compound	space group	case	functional	remark	result
Co2Ni	-	(001)-oriented film, roughly 10 Å in thickness, a {100} face of the cubic parent, outermost cobalt substituted with ruthenium	r2SCAN	-	largest atomic spin magnetic moment 1.959 μ_B
TaRh2Zn	I4/mmm	Rh-site Cu, on 1 of 16 sublattice sites	BEEF-vdW	-	substitutional energy 1.60 eV
Ru2Al3	I4/mmm	As substituting for Al (next to 6 Al and 8 Ru), 3.7% As	r2SCAN	-	electronic DOS in a window of about ±0.4 eV centered on the Fermi energy 0.252 states/eV per atom
TiV3C2P2	P3m1	-	TASK	-	electronic DOS in a window of about ±0.4 eV centered on the Fermi energy 0.361 states/eV per atom
V2IrTe6	C2/m	(010) surface, 4.0 Å film	HSE06	doubtful: it includes the strain energy of another functional's geometry	surface energy 0.64 J/m²
AgCuF6	R-3	-	PBEsol	-	B0 25 GPa
Sn3Ge3Si	Cm	N substituting for Ge (site 3 of 6), 16.7% N	LDA	-	electronic DOS in a window of about ±0.4 eV centered on the Fermi energy 0.206 states/eV per atom
Ag5BiTe6	C2/m	(010) surface, 6.2 Å film	r2SCAN+SOC	-	electronic DOS in a window of about ±0.2 eV centered on the Fermi energy 0.695 states/eV per atom